Calculated properties

Formula  Space group  Theory  E_f [eV/atom]
Ag2 As1 In1 Te4  I-4, tetragonal  SevenNet-0+D3(BJ) (machine-learned potential)  0.0